DFT results

MoO2Cl2 on 4H-SiC(0001) terminated by one H atom per surface Si atom, coverage 1.02 per nm², intact
functional: r2SCAN+rVV10
remark: not checked against measurements
adsorption energy (negative if bound): -0.30 eV

bare NiSi (010) substrate (Pnma axes, b < a, c), surface Si atom (bonded to 4 Ni and Si, and to Cl of the adsorbate; 0.1 Å above the adsorbate-free surface's top heavy atom) beside reacted SiH3Cl (split into SiH3 (on Ni and Si) and Cl (on Si)), coverage 0.89 per nm²
functional: r2SCAN+rVV10
remark: the thin slab distorts; the surface is metastable, as it has a lower form; other products may be lower
minimum Si–Ni bond length: 2.25 Å
longest Si-Ni bond distance: 2.44 Å
d(Si–Si): 2.46 Å
silicon–chlorine bond distance to the adsorbate: 2.11 Å

one N atom replacing one O atom in a-In2O3, charge 0, with N bonded to In at 2.14 Å, In at 2.14 Å, In at 2.20 Å
functional: DFT-r2SCAN
remark: a learned potential made the glass
q_Bader of that N: -1.06 e

atomic I/Cu(111), clean surface, coverage 1.14 per nm²
functional: r2SCAN+rVV10
adsorption-induced deformation energy of the surface: 0.04 eV
adsorbate-surface interaction energy E_int at the adsorbed geometry: -3.11 eV
dispersion component of the adsorption energy from the nonlocal correlation functional: -0.26 eV
ΔZPE_ads: 0.01 eV

vanadium disilicide (space group #180), off-center substitutional P at the V site
functional: RPBE + defect scattering theory
remark: not checked against measurements; only the initial slope, as a whole at.% may add far less
direction-averaged residual resistivity per atomic percent in the dilute limit: 68.3 μΩ cm per at.%

an isolated pair of neutral Cr and In atoms, lowest electronic state found, spin-unrestricted
functional: scalar-relativistic PBE0
remark: unlike r2SCAN's
number of excess majority-spin electrons at a distance of 0.25 Å: 3
number of excess majority-spin electrons at a distance of 0.3 Å: 1

Zr silicate Zr-O bond cleavage by HF (Zr(OH)3-OSi(OH)3 cluster, water as solvent), 3 further explicit waters, etchant at 1 mol/L, a path on which the metal first binds the new group
functional: ωB97M-V/SMD//B3LYP-D4
remark: this method missed its lab check; the metal has fewer neighbors than in many solids, so may react far more easily than its film; the metal may hold too few waters; ωB97M-V's barriers on metals are below measured ones; forms with a further bridge, which can be much lower, were left out
Gibbs free energy of activation ΔG‡ at 25 °C for the greatest climb from the reactants or any previously reached minimum: 56.2 kJ mol⁻¹
log10 of the reaction rate per bond in 1/s from the Eyring equation at 25 °C with 1 M etchant: 2.9

gas-phase dissociation TiCp(NH2)2⁻ → Ti(NH2)2⁻ + Cp
functional: ωB97M-V//ωB97X-D3(BJ)
remark: not checked against measurements
0 K dissociation energy: 3.79 eV

monoclinic zirconia, copper-for-zirconium substitution (Cu_Zr), charge +2, spin 3/2, about C1 symmetry, nucleus: O with 1 Cu at 1.84 Å and 2 Zr at 2.36 to 2.42 Å, with the most spin
functional: r2SCAN on HSE06 geometries
remark: a lower, rearranged state exists; the ground state is unsure; in a test radical the isotropic part was over 25% off the all-electron value
a_iso(¹⁷O): -34.9 MHz
A_dip(¹⁷O) (A∥ = A_iso + 2A_dip): -37.2 MHz

an O vacancy with 2 N in place of 2 O beside it near the interface of amorphous HfO2 on amorphous In2O3, 5.4 Å into the amorphous HfO2 from interface 1
functional: HISS
remark: one site in one model; a nearby site is lower; a lower state of another sort isn't counted; a lower structure may be missing; the defect moves or rebonds away from this site; includes a wider rearrangement of the stack; an unsure charge correction; not checked against measurements
passivation reaction energy (negative if exothermic) exchanging atoms with N2 molecules and O2 molecules, Fermi level at mid-gap of amorphous In2O3: 4.51 eV

dissociative electron attachment to gas-phase GeO yielding O⁻ and Ge
functional: r2SCAN-D4//ωB97X-D3(BJ)
remark: not checked against measurements; an atom's spin-orbit lowering may be too small
thermochemical threshold Eth(0 K): 5.26 eV

an isolated pair of neutral Zr and Ta atoms, lowest electronic state found, classical scattering by the repulsive part of the potential, by centre-of-mass energy
functional: scalar-relativistic ωB97M-V
remark: not checked against measurements
diffusion cross-section Q⁽¹⁾ at E = 100 eV: 4.81 Å²
diffusion cross-section Q⁽¹⁾ at E = 300 eV: 3.20 Å²
diffusion cross-section Q⁽¹⁾ at E = 1000 eV: 1.86 Å²
diffusion cross-section Q⁽¹⁾ at E = 3000 eV: 1.04 Å²

Ba2Ge4Pd5 (space group #64), r2SCAN structure, axes c < a < b
functional: r2SCAN + SOC
ballistic-limit conductance per cross-sectional area, current crossing the (111) plane: 0.289 ×10¹⁵ S/m²

insertion reaction Al(CH3)2Cl + SiF2 → Al(SiF2CH3)(CH3)Cl in the gas phase
functional: CCSD(T)//ωB97X-D3(BJ)
298 K reaction enthalpy: -128.2 kJ mol⁻¹

ScCpCl adsorbed on Al/Sc-terminated Al3Sc(111)
functional: rev-vdW-DF2
net Bader charge of the adsorbate: 0.23 e
adsorption-induced work function change at a coverage of one adsorbate per 1.16 nm²: -0.23 eV
largest harmonic frequency of the adsorbed species: 3147 cm⁻¹

elementary step CH2NH2* → CH2NH* + H* at the Al/Co-terminated (110) surface of CoAl
functional: rev-vdW-DF2
d(N–H) at the transition state for the bond being cleaved: 1.39 Å
abs(ν_imag) at the TS, rigid slab: 1067 cm⁻¹
net atomic Bader charges summed over the adsorbate in the transition state: -0.70 e
ΔZPE‡ (forward): -0.13 eV